Simulation summary

With r2SCAN+rVV10, we obtain for Ta2SiTe4 (space group P-1, No. 2) (temperature: 300) a lattice thermal conductivity in its best direction at 300 K by the Boltzmann equation in r2SCAN of 19.32 W/(m K), a mean lattice thermal conductivity with one isotope of each element at 300 K by the Boltzmann equation in r2SCAN of 13.47 W/(m K), a share of the heat-carrying phonons' scattering that is by four-phonon collisions at 300 K by the Boltzmann equation in r2SCAN of 2.5 %, a free path beyond which half of the heat is carried at 300 K by the Boltzmann equation in r2SCAN of 99.2 nm, a lattice thermal conductivity along a at 300 K by the Boltzmann equation in r2SCAN of 19.32 W/(m K) and a lattice thermal conductivity along b at 300 K by the Boltzmann equation in r2SCAN of 3.11 W/(m K).
With r2SCAN+rVV10, we obtain for the (10-11) surface of KGaSnSi4P2 (space group P3m1, No. 156) a surface energy of 0.89 J/m2.
With DFT (r2SCAN), we obtain for CaSiTeO6 (space group P312, No. 149) (temperature: 300) a lattice thermal conductivity in its best direction at 300 K by the Boltzmann equation in r2SCAN of 17.19 W/(m K), a mean lattice thermal conductivity with one isotope of each element at 300 K by the Boltzmann equation in r2SCAN of 13.80 W/(m K), a share of the heat-carrying phonons' scattering that is by four-phonon collisions at 300 K by the Boltzmann equation in r2SCAN of 3.0 %, a free path beyond which half of the heat is carried at 300 K by the Boltzmann equation in r2SCAN of 46.4 nm, a lattice thermal conductivity along a at 300 K by the Boltzmann equation in r2SCAN of 17.19 W/(m K) and a lattice thermal conductivity along b at 300 K by the Boltzmann equation in r2SCAN of 17.19 W/(m K).
Calculations on HfTi2O6 (space group P21/c, No. 14) with hybrid DFT (HSE06) yield a magnetic moment of 0.00 μB/atom.
Calculations on GeSi3S8 (space group P-4, No. 81) with r2SCAN+rVV10, Reuss's bound at 300 K yield a Reuss bulk modulus at 300 K by r2SCAN of 27.9 GPa.
With DFT (r2SCAN), we obtain for CdGa4ON4 (space group P63mc, No. 186) a magnetic moment of 0.00 μB/atom.
With DFT (r2SCAN), we obtain for the (110) surface of Cs8Te (space group I4/m) a surface energy of 0.07 J/m2.
With hybrid DFT (HSE06), we obtain for Cs8TlPb6BiO12 (space group R3, No. 146) a volume of 28.0 Å³/atom.